Computed values

| compound | method | remark | gate electrode EWF [eV] |
|---|---|---|---|
| crystalline Nb3WC4/amorphous ZrO2 stack, with 4.5 interfacial O atoms per nm² | r2SCAN | a learned potential made the glass; this method failed its lab check | 4.036 |